Calculated properties

DFT-HSE06 predicts that a Sb atom (bonded to 4 Ga at 2.63 to 2.67 Å; 8.1 Å into the GaSb from the interface) in a stack of Ga-terminated GaSb(001)/Al2O3 heterostructure (remark: one small model of the interface) has an intrinsic-atomic-orbital (IAO) charge of Sb (ground state) of 0.20 e.